Computed values

- ethylene glycol adsorbed on α-cristobalite SiO2(101) with 4.9 single silanols per nm², coverage 0.61 per nm², intact: r²SCAN+rVV10 shortest hydrogen bond (O-H···O, from the surface's H to the acceptor) 1.62 Å, largest change in C-O bond length on adsorption 0.022 Å, largest change in O-H bond length on adsorption 0.019 Å
- aniline adsorbed on β-Si3N4(0001) with 6.0 F and 6.0 NH per nm², non-dissociative adsorption, θ = 0.67 nm⁻²: r²SCAN+rVV10 shortest hydrogen bond (N-H···N, from the surface's H to the acceptor) 2.08 Å